Crystal	Functional	Distance to the nearest Nb atom (at the easiest hop's saddle) [Å]	Height above the clean surface's outermost atom (at the easiest hop's saddle) [Å]	Bader charge (at the easiest hop's saddle) [e]	Magnitude of its Hirshfeld spin moment (at the easiest hop's saddle) [μB]
H/Nb(100) (single adatom)	r²SCAN+rVV10	1.99	1.34	-0.59	0.00